Computed values

Formula; Symmetry; Method; ΔH_mix relative to YScTa2O8 (P2) and YScNb2O8 (P2) [meV per atom]
YScTaNbO8; P2; PBE; 1.027